First-principles data

- ordered Sn0.5Si0.5O2 (Cmmm): r²SCAN onset of strong absorption (10 per μm) 5.175 eV, reflectance at 589 nm 9.921 %, refractive index at 589 nm 1.920, extinction coefficient at 589 nm 0.000, refractive index at 193 nm 2.163, extinction coefficient at 193 nm 0.308
- TaMnO2F4 (P4/mmm), 2/2 superlattice: SCAN+rVV10 (remark: not the ground state) net moment 0.5 μB/atom
- CsRbBr2Cl4 (R-3m), 1/1 superlattice: GGA-PBEsol hole mass (harmonic mean over directions) 1.912 m_e
- LaCuHgAu (Amm2), 1 + 1 superlattice: WC density of states within about 0.4 eV of the Fermi level 0.566 states/eV per atom
- 1T-PdSe2: r²SCAN+D3(BJ)+SOC density of states within about 0.4 eV of the Fermi level 0.374 states/eV per atom
- indium gallium vanadium oxide (InGaV2O8) (P-1), 2/2 superlattice: r²SCAN0 calculated band gap 4.3 eV
- B2SbP (Pmc21): HSE mean electron mass 0.27 m_e
- Ba2SrBi2 intermetallic (P-3m1): HSE03 calculated band gap 0.5 eV